First-principles data

With DFT-r2SCAN, we obtain for the 28 Ga atoms in amorphous mixed oxide of indium, gallium and zinc in the atomic proportions 2:2:1 (sample 8, generated by quenching, no defect introduced) (remark: such values missed their lab check; a learned potential made the glass) an avg. ⁷¹Ga QCC magnitude (C_Q, all sites) of 14.9 MHz and a ⁷¹Ga QCC C_Q (mean magnitude over the 25 atoms with oxygen coordination number 4) of 15.0 MHz.
With r²SCAN+rVV10, we obtain for Au_2 on TiN(111) with the next N plane completely substituted by O (minimum-energy configuration found, non-reacted with the surface) (remark: this method missed its lab check; rests on an intact structure that is metastable against reacting with the surface; an idealized termination) a −E_form per atom of the adsorbed cluster, relative to isolated adatoms (positive = stable) of 1.14 eV and a detachment energy of one atom to an isolated adatom of 2.28 eV.
With PBE0-D3(BJ)//ωB97X-D3(BJ), we obtain for the gas-phase oxidative addition Mo(CH2CHCH2)Cp(CO) + H2 → MoH2(CH2CHCH2)Cp(CO) (remark: the same calculation in ωB97M-V missed its lab check on transition metals' reaction enthalpies) an enthalpy change from reactants to products at 298 K of -99.9 kJ mol⁻¹.
With r²SCAN+rVV10, we obtain for a single In adatom on Ru(0001) (remark: the program warned about an electronic state) a hcp-site energy referenced to the fcc site of -0.043 eV.
Calculations on the gas-phase reaction Ti(NMe2)3(SH) → Ti(NMe2)3 + SH with a collision-limit estimate on ωB97M-V//PBE0-D3(BJ) (remark: not checked against measurements; unsure, as CCSD(T) disagrees) yield a log10 of the upper limit to the high-pressure-limit rate constant (s⁻¹) at 200 °C of -20.4, a log10 of the upper limit to the high-pressure-limit rate constant (s⁻¹) at 300 °C of -13.9 and a log10 of the upper limit to the high-pressure-limit rate constant (s⁻¹) at 400 °C of -9.2.
Calculations on an In atom (neighbours O at 2.08, 2.10, 2.12 and 2.14 Å; nearest metal Ga at 2.99 Å; 1.84 Å from the defect) at an O vacancy holding one H (charge 0; as H on metal; the missing O was bonded to 3 In and 1 Zn; nearest metals Ga at 1.7 Å, In at 1.8 Å, In at 2.3 Å, Zn at 2.9 Å and In at 3.6 Å) in amorphous mixed oxide of indium, gallium and zinc in the atomic proportions 2:1:1 with HSE06 on r²SCAN geometries (remark: a learned potential made the glass; this form is never the stable one in HSE06) yield an integrated s spin density within the atom's PAW sphere of 0.021 electrons, a p contribution to the atom's net spin in its projector augmented-wave (PAW) sphere of 0.020 electrons and a local d spin magnetization in the PAW sphere of 0.011 electrons.
Calculations on the fluorine–tin complex (F_{O}–Sn_{Si}) in low quartz (silicon(IV) oxide) (charge 0, spin 1/2, about C1 symmetry, nucleus: Si with 4 O at 1.59 to 1.62 Å, 3.31 Å from the atom with the most spin) with PBEsol on HSE06 geometries (remark: the isotropic part lacks core polarization) yield a Fermi-contact hyperfine coupling a for silicon-29 of -8.42 MHz and a ²⁹Si anisotropic HFCC A_aniso (A∥ = A_iso + 2A_aniso) of -1.44 MHz.
Calculations on CO2 adsorbed on the Ni(111) surface with rev-vdW-DF2 (remark: this method missed its lab check) yield an adsorption energy (negative values indicate binding) of -0.15 eV and a formation energy (gas-phase references: H2O, CH4, H2) of 1.83 eV.